First-principles data

Within DFT (r2SCAN), CaPb3 (Pm-3m) is found to have an enthalpy of formation of -0.40 eV/atom.
GaH3P2 (Cc) was studied in DFT (r2SCAN), where its enthalpy of formation equals -0.12 eV/atom.
NbO2Ti (R-3m) was studied in DFT-PBE, where its enthalpy of formation equals -2.27 eV/atom.
beryllium carbonate (P3121) was studied in hybrid DFT (HSE06), where its enthalpy of formation equals -1.96 eV/atom. In experiments on BeCO3 (phase not stated), the formation enthalpy is -1024 kJ/mol.